Calculated properties

| Compound | Space group | Case | Functional | Remark | Result |
|---|---|---|---|---|---|
| Ag impurity at the hcp Ru (112̄3)[11̄00] symmetric tilt GB | - | Ru-site substitution, solute areal density 3.63 nm⁻² | PBEsol + Landauer transport | the same calculation in r2SCAN missed its lab check on pure metals' clean boundaries; may not be converged | ΔRA relative to the clean boundary 0.028 fΩ m²; RA 0.675 fΩ m²; mean probability of electron backscattering at the interface 53.9 %; area-normalised Landauer conductance, G/A 0.7981 ×10¹⁵ S/m² |
| zinc-blende GaP | F-43m | Si on Ga's site next to Te on P's site, charge +1, spin 1/2, about C3v symmetry, nucleus: Si with 3 P at 2.24 Å and 1 Te at 2.87 Å, part of the defect and with the most spin | r²SCAN on HSE06 geometries | this charge is never the stable one; the isotropic part lacks core polarization | Fermi-contact hyperfine coupling a for silicon-29 -270 MHz; ²⁹Si anisotropic HFCC A_aniso (A∥ = A_iso + 2A_aniso) -46.7 MHz |
| C₂H₄ adsorbed on the clean Ti(0001) surface | - | undissociated, 0.84 molecules/nm² | rev-vdW-DF2 | the program warned about an electronic state; at best metastable, as a reacted form is lower in r2SCAN+rVV10 | shortest adsorbate–surface C–Ti distance 2.21 Å |
| As dangling bond (backed by two Ga and one In) with added OH near the interface of Al2O3 on In0.5Ga0.5As(110) | - | 1.0 Å deep in In₀.₅Ga₀.₅As from interface 2, the bottom (110) face of In₀.₅Ga₀.₅As in contact with Al₂O₃ | HSE06 | one site in one model; the passivant also bonds to other atoms; this method missed its lab check | one third of the trace of the 69Ga hyperfine tensor A, atom with the most spin, charge state -1 1635.6 MHz |
| baddeleyite-type hafnium dioxide | - | complex of interstitial H and a La substitutional on Hf (Hᵢ–La_Hf), charge state 0, C1 symmetry | PBEsol at r²SCAN's lattice | - | H-O bond distance at the defect site 0.997 Å; d(H···O) from the defect H to the closest acceptor it faces 1.825 Å |
| reaction Cu(hfac)(vtms)* → Cu(vtms)* + hfac* on Al-terminated θ-CuAl2(001) precovered with 1.6 hfac per nm² | - | 1.83 nm² cell, hfac: hexafluoroacetylacetonate, vtms: vinyltrimethylsilane, SiC5H12 | rev-vdW-DF2 | the layer rearranges into a higher form than its reference, and a lower one may exist | stretched Cu-O bond length in the TS geometry (bond breaking) 2.44 Å; magnitude of the TS imaginary frequency with the slab atoms held fixed 46 cm-1; Bader charge on the adsorbate in the transition state (net) -2.29 e; ZPE correction to Ea,fwd -0.02 eV |
| amorphous InGaZnO₄ capped with amorphous SiO₂ (model no. 2) | - | Si atom (bonded to 4 O at 1.62 to 1.65 Å; 2.8 Å from the defect's centre; 1.1 Å into the amorphous SiO2 from the interface) at an O vacancy with added H (charge +1; 1.0 Å into the amorphous InGaZnO4 from the interface) in a stack | r²SCAN ΔSCF on HSE06 geometries | atoms' shifts narrowly missed their lab check; one small model of the interface; includes a wider rearrangement of the stack; the frozen core made Si's shifts 12% too large in test molecules | Si 2p core-electron binding energy shift (ΔCEBE), zeroed at the interior average of the amorphous SiO₂ film without the defect 0.58 eV |
| amorphous Si2N2O with 1.7 NH2, 3.4 OH and 3.4 NH per nm² | - | O atom (bonded to Si of the surface) of reacted O2 (split into O (on N) and O (on Si)), coverage 0.85 per nm² | HSE06 ΔSCF on r²SCAN+rVV10 geometries | not checked against measurements; one small patch, and a learned potential made the glass; the surface is metastable, as it has a lower form; other products may be lower; less sure, as electrons probably drifted into a level that the hole pulls down | O 1s core-level shift with respect to O bound to 2 H atoms in gaseous H₂O -5.25 eV |
| tetragonal dizinc stannate | #91 | Ba substitutional on Zn (Ba_Zn), Wyckoff position 4c, coordinated by 4 O at an average distance of 1.99 Å | DD-RSH-CAM | the host's gap may be too wide | ε(+2/+1) − Ev 0.97 eV; Ec − ε(+2/+1) 3.81 eV; ε(+1/0) − Ev 1.21 eV; Ec − ε(+1/0) 3.57 eV |
| wurtzite InN | P63mc | V on In's site, charge +2, no free-carrier scattering, 1e20 defects/cm³, 300 K, relaxation-time approximation | PBEsol (partly with r²SCAN force constants) + T-matrix and Boltzmann transport | the same calculation in r2SCAN missed its lab check on dopants that give free carriers; the defect's scattering is probably a little low; the change in the bonds probably reaches beyond the atoms calculated; from a small supercell, whose images affect the defect strongly; the host's gap nearly or wholly closes in this functional | frequency up to which the spectral thermal conductivity integrates to 50% of κ_lat 1.5 THz; mean free path below which phonons carry 50% of the heat 460 nm |
| cubic diamond (carbon) | - | Mg–vacancy pair (Vac_C–Mg_C), charge +1, spin 3/2, about C2h symmetry, nucleus: C with 4 C at 1.49 to 1.55 Å, 1.49 Å from the atom with the most spin, mean of 2 alike | HSE06 | a state with opposed spins is lower; the ground state is unsure | ¹³C Fermi contact term a -6.02 MHz; dipolar ¹³C hyperfine coupling constant T (A∥ = a_iso + 2T) 0.56 MHz; net spin within the atom's Voronoi cell -0.004 electrons; atomic s spin population ρs (PAW sphere) -0.003 electrons; p contribution to the site's PAW-sphere spin magnetisation -0.009 electrons |
| AlCl₃* → AlCl₂* + Cl* on Al₃Ta(110), Al-terminated, 8.6 CH₃ nm⁻² precoverage | - | surface cell area 1.4 nm² | harmonic transition-state theory on RPBE//rev-vdW-DF2 | an adsorbed state may be short-lived; the layer has a lower arrangement that the search missed; no saddle was found on the path; may be too fast, as any rise to the separated fragments isn't counted | log₁₀ of the forward rate constant kf (s⁻¹) at 200 °C -21.3; log₁₀ of the forward rate constant kf (s⁻¹) at 300 °C -15.5; log₁₀ of the forward rate constant kf (s⁻¹) at 400 °C -11.4 |
| hexagonal dipalladium silicide | #189 | migration of the C interstitial | r²SCAN | not checked against measurements; one hop wasn't confirmed by a DFT saddle, so a barrier may be higher | activation barrier for 3D migration neglecting zero-point vibrational energy 1.46 eV; zero-point-corrected energy barrier to three-dimensional migration 1.46 eV |
| gas-phase oxidative-addition pathway from RhCl₃ + HBr to RhHBrCl₃ | - | - | ωB97X-D3(BJ) | a ground state's spin is unsure | Rh Hirshfeld charge (first reactant) 0.47 e |
| zircon (ZrSiO₄) | - | complex of an O vacancy defect and a F substitutional on O (Vac_O–F_O), charge 0, spin 1/2, about Cs symmetry, nucleus: Zr with 7 O at 2.08 to 2.29 Å and 1 F at 2.09 Å, 4.37 Å from the atom with the most spin | DD-PBE0 on HSE06 geometries | not checked against measurements; this charge is never the stable one | ⁹¹Zr nuclear quadrupole coupling constant (NQCC) -20.4 MHz |
| orthorhombic titanium disilicide | #70 | C54 structure, axes b < a < c, in hydrostatic tension | r²SCAN | not checked against measurements; in r2SCAN an instability sets in before the peak; the crystal gives way abruptly | ideal hydrostatic tensile strength (first maximum of the true stress) 20.8 GPa; mean linear engineering strain corresponding to the ideal strength 9 % |
| amorphous In-Ga-Zn oxide (In:Ga:Zn = 1:4:1) | - | O atom (bonded to 2 Ga and 1 Zn; 3.91 Å from the defect) at interstitial H (charge -1; as a hydroxyl; nearest metals Ga at 2.3 Å, Ga at 2.4 Å, Ga at 2.6 Å, Ga at 2.7 Å and Ga at 2.8 Å) | r²SCAN | such values missed their lab check; a learned potential made the glass; metals trap two of the electrons, and in HSE06 such forms are almost never as stable as charge +1; includes a lasting rearrangement of the glass | C_Q(¹⁷O) 5.59 MHz; ηQ 0.25 |
| α-aluminium oxide | - | complex of a Si substitutional on Al and a Ca substitutional on Al (Si_Al–Ca_Al), most stable configuration of each charge state | DD-r²SCAN | not checked against measurements | defect relaxation volume in charge state -2 at EF = E_VBM 21.7 Å³; Ω_rel for q = -2 with EF at the conduction-band minimum 5.6 Å³; sensitivity of the defect formation energy to biaxial tensile strain in the (001) plane, charge state -2, electron chemical potential at the VBM -898 meV/%; dE_f/dε for uniaxial stress ∥ [100] (ε > 0 in tension, q = -2, EF = E_VBM, min. over orientations) -346 meV/%; max. dE_f/dε over orientations (uniaxial stress ∥ [100], tensile ε > 0, q = -2, EF = E_VBM) -297 meV/% |
| Ti2N | P42/mnm | Ar trapped at a vacancy of N, Ar next to 6 Ti | r²SCAN | - | energy quantum of the softest of the three localised argon vibrations with the host held fixed 35 meV; second-lowest of the three local vibrational mode energies of Ar (host atoms fixed) 36 meV; ħω_max of the three Ar modes (fixed host) 43 meV |
| amorphous In-Ga-Zn-O (In:Ga:Zn = 5:1:3) | - | O atom (bonded to 4 In; 2.70 Å from the defect) (the higher in coupling of 2 such) at an O vacancy holding one H (charge -1; as H on metal; the missing O was bonded to 4 In; nearest metals In at 1.8 Å, In at 1.9 Å, In at 2.1 Å, In at 2.8 Å and Ga at 3.7 Å) | HSE06 on r²SCAN geometries | such values missed their lab check; a learned potential made the glass; it may ionize in a larger cell; metals trap two of the electrons, and in HSE06 such forms are almost never as stable as charge +1 | C_Q(¹⁷O) -2.54 MHz |
| 2H-MoS2 | P63/mmc | Nb on Mo's site next to P on S's site, 2H polytype, at the measured lattice, charge 0, atom: S with 2 Mo at 2.40 Å and 1 Nb at 2.45 Å, 2.5 Å from the defect | PBEsol ΔSCF on r²SCAN geometries | such values missed their lab check, which had only other elements | ΔEB(S 2p) relative to the perfect crystal -0.51 eV |
| intermediate of the gas-phase ligand exchange Mo(CH2CHCH2)Cp(CO)2 + SiH3N(CH3)2 → Mo(N(CH3)2)Cp(CO)2 + SiH3CH2CHCH2 | - | singlet, containing both reactant and product bonds, off the reaction pathway | ωB97X-D3(BJ) | - | S − S(separated reactants) at 298 K and 1 bar -218.5 J/(mol K); Hirshfeld fragment charge (first reactant) 0.26 e |
| α-SiO₂ (cristobalite) (101) functionalized with 4.9 NH₂ groups per nm² | - | etch step (*O)3Si(NH2) + HF(g) + HF(g) → (*O)2SiF(NH2) + *OH + HF(g) (HF breaking the Si-O back bond, with a second HF as the proton's relay), 1.63 nm² surface cell | HSE06-D3(BJ)//r²SCAN+rVV10 with a CCSD(T) cluster correction | r2SCAN+rVV10 missed its lab check on barriers; a higher saddle may lie on the way; the surface is metastable, as it has a lower form | activation energy Ea with respect to the adsorbed reactant state 1.69 eV; ETS (relative to separated reactants) 0.41 eV; energy barrier for the back reaction from the adsorbed product complex 0.50 eV |
| amorphous Al₂O₃/amorphous In₃GaZn₂O₈ heterostructure | - | O atom (bonded to 3 Al at 1.76 to 1.90 Å; 3.4 Å from the defect's centre; 3.4 Å into the amorphous Al2O3 from the interface) at an O vacancy (charge 0; 2.1 Å into the amorphous Al2O3 from the interface) in a stack | HSE06 ΔSCF | atoms' shifts narrowly missed their lab check; one small model of the interface | O 1s core-electron binding energy shift (ΔCEBE), zeroed at the interior average of the amorphous Al₂O₃ film without the defect -0.61 eV |
| a-As₂Se₃ | - | reaction As-As + HF → As-F + H-As of one molecule with one As-As bond, at one typical 2.51 Å bond, attacked As bonded to 2 Se and 1 As, leaving As bonded to 2 Se and 1 As at 94° and 101° to the bond | r²SCAN on r²SCAN+rVV10 geometries | not checked against measurements; a learned potential made the glass | energy of the pre-reaction complex relative to the gas-phase molecule and the bare glass -0.15 eV |
| c-boron nitride | - | interstitial Cr (Crᵢ), uncharged | r²SCAN | - | distance from Cr to each of its 5th through 6th closest N neighbors 2.00 Å |
| rutile stannic oxide | #136 | Sn vacancy defect (Vac_Sn), spin state with total moment 1 μB for defect charge -3 and 0 μB for defect charge -4 | HSE06 + one-dimensional multiphonon theory | an unsure charge correction; the carrier changes its orbital on the way; such values missed their lab check badly, and real capture can be far faster | electron trapping cross-section at room temperature, direct multiphonon mechanism, trap charge -3 before capture 3.4e-21 cm²; electron trapping cross-section at 150 K, direct multiphonon mechanism, trap charge -3 before capture 1.2e-23 cm²; electron trapping cross-section at 450 K, direct multiphonon mechanism, trap charge -3 before capture 4.7e-20 cm²; electron capture coefficient Cn at room temperature by direct multiphonon capture, initial charge state -3 8.3e-14 cm³/s; thermal activation energy of σn near 300 K, electron capture at q = -3 0.19 eV |
| pristine Co(0001) | - | ordered monolayer of the alcohol C12H26O (R-OH → RO* + ½ H2, R = dodecyl), Γ = 3.81 molecules nm⁻², 1/cell | BEEF-vdW on rev-vdW-DF2 geometries | not checked against measurements; uncertain by about 0.2 μB | spin moment change Δms of the FM slab on coating 0.0 μB per molecule |
| OH-terminated Si(111) (one OH per top-layer Si) | - | etch step (*Si)3Si(OH) + H2O(g) + H2O(g) → (*Si)2Si(OH)2 + *SiH + H2O(g) (H2O breaking the Si-Si back bond, with a second H2O as the proton's relay), 1.15 nm² surface cell | rev-vdW-DF2//r²SCAN+rVV10 | r2SCAN+rVV10 missed its lab check on barriers; a barrierless path may exist; a higher saddle may lie on the way; the saddle covers only a later part of the step; the saddle covers only part of the step | energy barrier for the back reaction from the adsorbed product complex 1.73 eV |
| bond scission step AlCl₃* → AlCl₂* + Cl* on the Al/Ir-terminated (110) facet of IrAl at an initial coverage of 9.8 F* per nm² | - | surface cell area 1.02 nm² | optB88-vdW//rev-vdW-DF2 | the same calculation in rev-vdW-DF2 missed its lab check on clean surfaces' barriers; the layer has a lower arrangement that the search missed; the surface itself rearranges; counts from the reactant's rearranged layer; the search may have missed a lower arrangement of the layer; may include a further rebuilding of the surface; it binds differently on the clean surface; the clean surface's value is doubtful | ΔEa,app (covered − clean), with gas-phase reference states -0.52 eV |
| aqueous cleavage of the Si-N bond of Si(SiH3)(NH2)2-NHSiH3 (a cluster model of silicon-rich nitride) by HF with H3O⁺ | - | extra explicit H2O: 3, etchant: 1 mol/L, preassociated, mechanism: associative | ωB97M-V/C-PCM//B3LYP-D4 | this method missed its lab check; in ωB97M-V/SMD it lies below a neighboring minimum, so is no barrier from that side | free energy of the second transition state (2 hydrogen transfers) with respect to the isolated reactants at 25 °C -33.6 kJ mol⁻¹ |
| N on C's site with added H near the interface of nitrided SiO2 on the polar faces of 4H-SiC | - | nitrided SiO₂/4H-SiC interface 1 (Si face, (0001)), 1.4 Å into the 4H-SiC | HISS | one site in one model; not checked against measurements | detachment energy of hydrogen as a free atom, with the charge state staying at 0 2.43 eV; detachment energy of hydrogen as a free atom, with the charge state staying at -1 2.21 eV; binding energy with respect to free atomic hydrogen for a Fermi level at the 4H-SiC conduction-band edge (positive means favourable) 2.21 eV |